Zr3Ti2Fe2Pd4Sn5 (P42/nmc) by r²SCAN -> shear modulus G 60 GPa, E 156 GPa